Calculated properties

Formula & Space group & System & Method & Remark & Result \\
\hline
monoclinic O2Zr & - & iron interstitial & DD-RSH-CAM & a lower state may be missing; this method missed its lab check on levels & zero phonon line (electron capture at charge +3) 4.32 eV; relaxation energy (electron capture at charge +3) 1.50 eV; mean phonon energy (electron capture at charge +3) 83 meV; lower bound on the Huang Rhys factor (electron capture at charge +3) 18.1; classical barrier to nonradiative capture (electron capture at charge +3) 1.33 eV; emission peak if radiative (electron capture at charge +3) 2.82 eV \\
rutile SnO2 & P42/mnm & Cu on Sn's site & r2SCAN with HSE06 band edges & this method missed its lab check on levels & zero phonon line (electron capture at charge 0) 1.82 eV; relaxation energy (electron capture at charge 0) 0.59 eV; mean phonon energy (electron capture at charge 0) 70 meV; lower bound on the Huang Rhys factor (electron capture at charge 0) 8.5; classical barrier to nonradiative capture (electron capture at charge 0) 0.64 eV; emission width at 300 K (electron capture at charge 0) 0.51 eV \\
cubic SrTiO3 & Pm-3m & Ni on Sr's site & HSE06 & this method missed its lab check on levels & zero phonon line (electron capture at charge +1) 2.28 eV; relaxation energy (electron capture at charge +1) 1.03 eV; mean phonon energy (electron capture at charge +1) 83 meV; classical barrier to nonradiative capture (electron capture at charge +1) 0.38 eV; emission peak if radiative (electron capture at charge +1) 1.25 eV; emission width at 300 K (electron capture at charge +1) 0.72 eV \\
wurtzite OZn & - & cerium replacing zinc & DD-RSH-CAM & not checked against measurements & zero phonon line (hole capture at charge +1) 2.48 eV; relaxation energy (hole capture at charge +1) 1.15 eV; mean phonon energy (hole capture at charge +1) 70 meV; lower bound on the Huang Rhys factor (hole capture at charge +1) 16.4; classical barrier to nonradiative capture (hole capture at charge +1) 0.38 eV; emission peak if radiative (hole capture at charge +1) 1.33 eV \\
beta-Ga2O3 & C2/m & interstitial Pt & r2SCAN with HSE06 band edges & a lower state may be missing & zero phonon line (hole capture at charge 0) 2.34 eV; relaxation energy (hole capture at charge 0) 0.96 eV; mean phonon energy (hole capture at charge 0) 50 meV; lower bound on the Huang Rhys factor (hole capture at charge 0) 19.3; classical barrier to nonradiative capture (hole capture at charge 0) 0.50 eV; emission width at 300 K (hole capture at charge 0) 0.60 eV \\
diamond cubic Si & - & substitutional niobium impurity & DD-RSH-CAM & - & zero phonon line (hole capture at charge -1) 0.68 eV \\
trigonal Te & - & ruthenium interstitial & HSE06 & an unsure finite-size correction; a lower state may be missing; a charge may not be stable; this method missed its lab check on levels & zero phonon line (electron capture at charge +1) 0.37 eV; relaxation energy (electron capture at charge +1) 0.07 eV; emission peak if radiative (electron capture at charge +1) 0.30 eV; emission width at 300 K (electron capture at charge +1) 0.14 eV \\
2H-Se2W & - & gold interstitial & r2SCAN+rVV10 with HSE06 band edges & a lower state may be missing; a charge may not be stable & zero phonon line (hole capture at charge 0) 1.07 eV; relaxation energy (hole capture at charge 0) 0.16 eV; emission width at 300 K (hole capture at charge 0) 0.21 eV \\
ordered Hf0.5Zr0.5O2 & No. 4 & arsenic replacing hafnium, alloy with ordered site occupancies & r2SCAN with HSE06 band edges & this method missed its lab check on levels & zero phonon line (electron capture at charge +1) 2.91 eV; relaxation energy (electron capture at charge +1) 1.93 eV; mean phonon energy (electron capture at charge +1) 49 meV; lower bound on the Huang Rhys factor (electron capture at charge +1) 39.4; classical barrier to nonradiative capture (electron capture at charge +1) 0.12 eV; emission width at 300 K (electron capture at charge +1) 0.84 eV \\
rhombohedral InSe & - & boron replacing selenium, site 3a, first coordination shell 3 × In, average site–In distance 2.65 Å & HSE06 & - & zero phonon line (electron capture at charge 0) 0.81 eV; relaxation energy (electron capture at charge 0) 0.33 eV; mean phonon energy (electron capture at charge 0) 25 meV; lower bound on the Huang Rhys factor (electron capture at charge 0) 12.9; classical barrier to nonradiative capture (electron capture at charge 0) 0.18 eV; emission peak if radiative (electron capture at charge 0) 0.49 eV \\
2H-AlN & - & iron replacing aluminum & r2SCAN with HSE06 band edges & this method missed its lab check on levels & zero phonon line (hole capture at charge -1) 3.72 eV; relaxation energy (hole capture at charge -1) 0.62 eV; mean phonon energy (hole capture at charge -1) 85 meV; lower bound on the Huang Rhys factor (hole capture at charge -1) 7.3; classical barrier to nonradiative capture (hole capture at charge -1) 3.87 eV; emission width at 300 K (hole capture at charge -1) 0.56 eV \\
zinc-blende CSi & - & magnesium replacing silicon & HSE06 & - & zero phonon line (electron capture at charge -1) 0.99 eV; relaxation energy (electron capture at charge -1) 0.40 eV; mean phonon energy (electron capture at charge -1) 81 meV; lower bound on the Huang Rhys factor (electron capture at charge -1) 4.9; classical barrier to nonradiative capture (electron capture at charge -1) 0.22 eV; emission peak if radiative (electron capture at charge -1) 0.59 eV \\
ordered Sc0.125Al0.875N & No. 8 & iron interstitial, alloy with ordered site occupancies & r2SCAN with HSE06 band edges & a lower state may be missing & zero phonon line (hole capture at charge 0) 3.94 eV; relaxation energy (hole capture at charge 0) 0.96 eV; emission width at 300 K (hole capture at charge 0) 0.62 eV \\
ferroelectric LiNbO3 & R3c & In on Nb's site & r2SCAN with HSE06 band edges + a polaron self-interaction correction & - & zero phonon line (electron capture at charge -1) 3.65 eV; relaxation energy (electron capture at charge -1) 1.38 eV; mean phonon energy (electron capture at charge -1) 54 meV; lower bound on the Huang Rhys factor (electron capture at charge -1) 25.7; classical barrier to nonradiative capture (electron capture at charge -1) 0.93 eV; emission width at 300 K (electron capture at charge -1) 0.73 eV \\
zinc-blende SeZn & No. 216 & antimony replacing zinc & r2SCAN with HSE06 band edges & - & zero phonon line (hole capture at charge 0) 1.82 eV; relaxation energy (hole capture at charge 0) 0.53 eV; mean phonon energy (hole capture at charge 0) 14 meV; lower bound on the Huang Rhys factor (hole capture at charge 0) 37.2; classical barrier to nonradiative capture (hole capture at charge 0) 0.78 eV; emission width at 300 K (hole capture at charge 0) 0.40 eV \\
2H-MoS2 & - & bismuth replacing molybdenum & DD-RSH-CAM & this method missed its lab check on levels & zero phonon line (electron capture at charge 0) 0.98 eV; relaxation energy (electron capture at charge 0) 0.03 eV; emission peak if radiative (electron capture at charge 0) 0.95 eV; emission width at 300 K (electron capture at charge 0) 0.09 eV \\
alpha-N4Si3 & No. 159 & arsenic interstitial & DD-RSH-CAM & a lower state may be missing; this method missed its lab check on levels & zero phonon line (electron capture at charge +1) 3.94 eV; relaxation energy (electron capture at charge +1) 1.55 eV; mean phonon energy (electron capture at charge +1) 64 meV; lower bound on the Huang Rhys factor (electron capture at charge +1) 24.3; classical barrier to nonradiative capture (electron capture at charge +1) 0.92 eV; emission peak if radiative (electron capture at charge +1) 2.39 eV \\
BN & No. 216 & silicon replacing nitrogen & DD-RSH-CAM & this method missed its lab check on levels & zero phonon line (electron capture at charge 0) 3.28 eV; relaxation energy (electron capture at charge 0) 0.71 eV; mean phonon energy (electron capture at charge 0) 137 meV; lower bound on the Huang Rhys factor (electron capture at charge 0) 5.2; classical barrier to nonradiative capture (electron capture at charge 0) 2.29 eV; emission peak if radiative (electron capture at charge 0) 2.56 eV \\
alpha-GeSe & - & chromium interstitial & DD-RSH-CAM & a lower state may be missing; a less sure level; this method missed its lab check on levels & zero phonon line (hole capture at charge +1) 0.69 eV \\
anatase O2Ti & No. 141 & copper replacing titanium & HSE06 & this method missed its lab check on levels & zero phonon line (electron capture at charge -1) 2.10 eV; relaxation energy (electron capture at charge -1) 0.97 eV; mean phonon energy (electron capture at charge -1) 76 meV; lower bound on the Huang Rhys factor (electron capture at charge -1) 12.7; classical barrier to nonradiative capture (electron capture at charge -1) 0.33 eV; emission peak if radiative (electron capture at charge -1) 1.13 eV \\
alpha-AlF3 & - & hydrogen interstitial & DD-RSH-CAM & this method missed its lab check on levels & zero phonon line (hole capture at charge 0) 9.88 eV; relaxation energy (hole capture at charge 0) 5.95 eV; emission peak if radiative (hole capture at charge 0) 3.93 eV; emission width at 300 K (hole capture at charge 0) 1.37 eV \\
2H-MoTe2 & - & boron interstitial & HSE06 & a lower state may be missing; a charge may not be stable; this method missed its lab check on levels & zero phonon line (electron capture at charge +1) 0.66 eV; relaxation energy (electron capture at charge +1) 0.22 eV; mean phonon energy (electron capture at charge +1) 24 meV; lower bound on the Huang Rhys factor (electron capture at charge +1) 9.1; classical barrier to nonradiative capture (electron capture at charge +1) 0.22 eV; emission peak if radiative (electron capture at charge +1) 0.44 eV \\
fluorite CaF2 & - & sodium replacing calcium & DD-RSH-CAM & a lower state may be missing; this method missed its lab check on levels & zero phonon line (electron capture at charge 0) 9.47 eV; relaxation energy (electron capture at charge 0) 3.92 eV; mean phonon energy (electron capture at charge 0) 60 meV; lower bound on the Huang Rhys factor (electron capture at charge 0) 65.7; classical barrier to nonradiative capture (electron capture at charge 0) 1.96 eV; emission peak if radiative (electron capture at charge 0) 5.55 eV \\
C & No. 227 & substitutional hydrogen impurity & DD-RSH-CAM & this method missed its lab check on levels & zero phonon line (electron capture at charge 0) 3.00 eV; relaxation energy (electron capture at charge 0) 0.12 eV; mean phonon energy (electron capture at charge 0) 120 meV; lower bound on the Huang Rhys factor (electron capture at charge 0) 1.0; classical barrier to nonradiative capture (electron capture at charge 0) 17.40 eV; emission peak if radiative (electron capture at charge 0) 2.88 eV \\